AlCo3Ga2 (space group P4/mmm, no. 123) was studied in r2SCAN meta-GGA, where its θCW equals -137 K.

Within r2SCAN meta-GGA, CaSbSc (space group P4/nmm, no. 129) (remark: With all its spins parallel, the crystal lies 1.8 meV per spin above this order in r2SCAN+rVV10, which is far more than in the model. So its spins don't follow the model, and none of these values can be relied on) is found to have a θCW of 143 K.

Within r2SCAN meta-GGA, AsTe3V3 (space group P63/m, no. 176) is found to have a θCW of -8.4 K.

Cl3FFe2 (space group C2/m, no. 12) was studied in r2SCAN+U+rVV10, where its θCW equals 8.4 K and its velocity of the slowest spin waves equals 0.30 km/s.

AlGaPt2Ti2 (space group P-6m2, no. 187) was studied in r2SCAN meta-GGA, where its θCW equals 16 K.

Within r2SCAN meta-GGA, Ge2NSc2V2 (space group I4/mmm, no. 139) (remark: The state that began with all its spins parallel has moments of quite other sizes, and lies 106 meV per spin above this order in r2SCAN, which is far more than in the model. So its spins don't follow the model, and none of these values can be relied on) is found to have a θCW of -91 K.

Within r2SCAN meta-GGA, Al2FeNi (space group P4/mmm, no. 123) is found to have a θCW of 916 K.

Within r2SCAN meta-GGA, Co2InTa2 (space group P4/mbm, no. 127) is found to have a θCW of -255 K.